DFT (r2SCAN) gives a neutral Pb vacancy in ScPb2NbO6 (space group Amm2) (30-atom cell, from the pure elements) a ΔEf of 5.09 eV.
DFT (LDA) predicts that the (100) facet of o-hafnia (space group Pca2₁, #29) (10.4 Å thick) has an E_vac − E_VBM of 7.36 eV.
DFT (PBEsol) gives the (0001) facet of hcp manganese (12.0 Å thick) (remark: doubtful) a surface energy of 2.97 J/m2.
HSE06@PBE gives the (100) facet of As₂Ga₃P (space group Imm2, #44) (3.9 Å thick) an electron affinity χ of 3.42 eV.
DFT (PBE) gives V(Zr)[0] in N₃Ti₂Zr (space group P-3m1, #164) (24-atom simulation cell, with respect to the elemental phases) (remark: doubtful: it includes the strain energy of another functional's geometry) a ΔEf of 2.40 eV.
PW91 predicts that a (100) film of Cs2NF (about 7 Å thick (on the ordered crystal's own axes)) has an electron affinity χ of 3.42 eV.
r2SCAN+D3(BJ) predicts that the (11-20) facet of rhombohedral aluminum carbide (8.3 Å thick) (remark: doubtful: it includes the strain energy of another functional's geometry) has a surface energy of 2.29 J/m2.
WC gives the (001) facet of ordered Hf₀.₅Ti₀.₅O₂ (space group P2/c, #13) (10.1 Å thick) an electron affinity χ of 3.69 eV.
AM05 gives F(O) (site 2 of 3) in tantala (space group Pmmn, #59) (dopant: F, 10%) (remark: doubtful) a total spin magnetic moment of the cell of 0.069 μB and a max. atomic spin moment ms of 0.032 μB.
DFT (r2SCAN) gives the (100) surface of Ti3MoSi2C6 (space group C2) (14.5 Å film) a surface energy of 1.53 J/m2.
rev-vdW-DF2 gives a sheet of Sn2SSe (space group Pmc21) (1 layer) a heat of formation of -0.39 eV atom⁻¹.
DFT (PBEsol) gives O₃PbS₃Sb₂ (space group Cm, #8) an effective mass of electrons of 0.72 m₀.
revPBE predicts that Cu₃InO₂ (space group R-3m, #166) has a DOS within ~0.4 eV of EF of 0.079 states/eV per atom.
revTPSS predicts that Hf(Cr) in fluorite-type chromium dihydride (1/8 substitution) (remark: not the ground state; doubtful: it includes the strain energy of another functional's geometry) has an energy of substitution of -2.23 eV.
DFT (PBE) predicts that GaIn₂LuO₆ (space group R3, #146) has a cell parameter a of 5.464 Å and a lattice parameter c of 14.60 Å.
PBE+D3(BJ) gives a two-dimensional structure of indium monotelluride (space group R3m, #160) (3 ML) (remark: doubtful) an E_vac − E_VBM of 4.88 eV.
PW91 gives A15 BiNb₃ a DOS within ~0.4 eV of EF of 0.606 states/eV per atom.
DFT (PBE) predicts that the (001) facet of ordered Sn₀.₅Ge₀.₅O₂ (space group P2/c, #13) (5.1 Å thick) has an electron affinity χ of 5.83 eV.
revTPSS gives ZrTi3Si4 (space group Pm) a DOS within ~0.4 eV of EF of 0.395 states/eV per atom.
DFT (PBE) predicts that the (11-20) facet of La₂NiSi₃ (space group P-6m2, #187) (6.0 Å thick) has a DOS within ~0.2 eV of EF of 0.904 states/eV per atom.
DFT (LDA) gives Cr(Ge) (4-fold site) in Ge₂N₄Si (space group R3m, #160) (1/8 substitution) a total spin magnetic moment of the cell of 2 μB and a max. atomic spin moment ms of 1.721 μB.
Experimentally, SnS2 (P-3m1) has an electron affinity of 4.16 eV (single crystal, 300 K, slight surface contamination, possible band bending, XPS and IPES). rSCAN gives a two-dimensional structure of 4H-tin disulfide (4 ML) an electron affinity χ of 5.34 eV.
revPBE+D3(BJ) gives the (001) facet of cadmium (space group Fm-3m, #225) (11.3 Å thick) (remark: doubtful) a DOS within ~0.2 eV of EF of 0.431 states/eV per atom.
PET-OMat-S+D3(BJ) (machine-learned potential) predicts that Ga₅InS₂Se₄ (space group Cm, #8) has a lowest q = 0 optical phonon frequency ν_opt (minus sign if imaginary) of 50.47 cm-1.
DFT (PBEsol) gives the (110) facet of cubic aluminum phosphide (9.7 Å thick) an E_vac − E_VBM of 5.73 eV.
HSEsol gives In4SbPAs2 (space group Pm) (remark: doubtful: the step to a band edge, which was taken from another method's bands, may not hold here) a computed band gap Eg of 0.00 eV.
DFT (PBEsol) predicts that a sheet of PtSeTe (space group P3m1) (5 layers) has a DOS within ~0.2 eV of EF of 0.321 states/eV per atom.
HSE06@PBE gives V(H)[0] in BrClH₂Sr₂ (space group P4mm, #99) (24-atom supercell) a computed maximum gap around the Fermi energy of 3.318 eV, a computed ε(lowest unoccupied) − ε(highest occupied) of 1.496 eV, a total spin magnetic moment of the cell of 1 μB and a max. atomic spin moment ms of 0.041 μB.
SevenNet-l3i5 (machine-learned potential) predicts that ordered Hf₀.₅Zr₀.₅O₂ (space group P2₁/m, #11) has a heat of formation of -3.40 eV atom⁻¹.
PET-MAD-S 1.6 (machine-learned potential) predicts that the (010) facet of ordered Mg₀.₅Zn₀.₅O (space group Cm, #8) (5.0 Å thick) has a surface energy of 1.40 J/m2.
In experiments on GaSe (phase not stated), the formation enthalpy is -161.2 kJ/mol, or -0.8354 eV/atom. SevenNet-l3i5+D3(BJ) (machine-learned potential) gives 3R-gallium selenide a heat of formation of -0.56 eV atom⁻¹.
PBE+D3(BJ) gives a two-dimensional structure of ordered In₀.₂₅Ga₀.₇₅Se (space group Cm, #8) (1 ML) a cleaving energy of 0.30 J/m2.